diamond cubic Si, Ni–Zn defect pair (Ni_i–Zn_Si), charge -1, spin 1/2, about Cs symmetry, nucleus: Ni with 5 Si at 2.30 to 2.34 Å and 1 Zn at 2.38 Å, part of the defect and with the most spin; DD-PBE0 on HSE06 geometries (remark: not checked against measurements); quadrupole coupling eQVzz/h of ⁶¹Ni: -5.19 MHz
Si2N2O (Cmc21), Ni on Si's site, charge 0, spin 2, about C1 symmetry, nucleus: Ni with 1 O at 1.77 Å and 3 N at 1.84 to 1.90 Å, part of the defect and with the most spin; PBEsol on HSE06 geometries (remark: not checked against measurements); quadrupole coupling eQVzz/h of ⁶¹Ni: -29.4 MHz
tetragonal GeO2, Ge-site Ni (NiGe), charge -2, spin 1, about D2h symmetry, nucleus: Ni with 6 O at 1.99 to 2.01 Å, part of the defect and with the most spin; PBEsol on HSE06 geometries (remark: not checked against measurements); quadrupole coupling eQVzz/h of ⁶¹Ni: -4.57 MHz